HISS+SOC gives monoclinic K2NaInI4 (space group P2/m) a calculated smallest direct gap of 3.669 eV.
r2SCAN+D4 gives tetragonal SrCu2O2 (space group I4_1/amd) a volume of 14.4 Å³ per atom.